When Ti<sub>5</sub>Si<sub>3</sub>(0001) (P6<sub>3</sub>/mcm) on top of HfO<sub>2</sub>(101) (P4<sub>2</sub>/nmc) is calculated with r2SCAN+rVV10, the minimum distance across the interface d<sub>min</sub> is 2.05 Å and the potential step due to the interface dipole is -0.692 eV.